First-principles data

Calculations on Ag2CdZrSe2Te2 (space group Fmm2) with r2SCAN+rVV10 (remark: doubtful) yield a mean electron effective mass of 0.85 electron masses.